First-principles data

rev-vdW-DF2 run on Pd2Ga2Al (0001) surface (P-3m1, No. 164), d_slab = 10.3 Å finished: E_vac − E_F = 4.47 eV
GGA-PBEsol run on Nb3MoRu (Cmcm), (110) surface, 8.7 Å film finished: E_vac − E_F = 3.98 eV
HSE12s run on ScTiIr (001) surface (Pnma, No. 62), d_slab = 7.7 Å finished: E_vac − E_F = 3.14 eV
HSE12s run on Ta2MoCrN4 (P-6m2), (11-20) surface, 5.7 Å film (remark: doubtful: this k-mesh is coarse for a metal) finished: E_vac − E_F = 3.58 eV
rev-vdW-DF2 run on GeP, P_Ge^{0} in a sheet, 48-atom simulation cell (remark: doubtful) finished: E_vac − E_F = 4.57 eV
HSE12s run on Sc4Au2CuGa (R-3m), (11-20) surface, 7.0 Å film finished: E_vac − E_F = 3.81 eV
LDA run on Hf2TiSe2Te4, sheet finished: E_vac − E_F = 5.26 eV
r²SCAN run on Ti6Sn2O (0001) surface (P-3m1, No. 164), d_slab = 14.2 Å finished: E_vac − E_F = 4.35 eV
r²SCAN run on YPt3As (100) surface (I4mm, No. 107), d_slab = 8.0 Å finished: E_vac − E_F = 3.98 eV
GGA-PBEsol run on Fe2O3 (10-11) surface (R-3c, No. 167), d_slab = 7.8 Å finished: E_vac − E_F = 5.24 eV; vs lab value: Fe2O3 (γ, spinel type, Fd-3m): work function 3.9 eV
HISS run on V3Ga2 (100) surface (P4/mbm, No. 127), d_slab = 6.5 Å finished: E_vac − E_F = 4.55 eV
r²SCAN run on Ti2Co (100) surface (I4/mcm, No. 140), d_slab = 11.6 Å finished: E_vac − E_F = 2.97 eV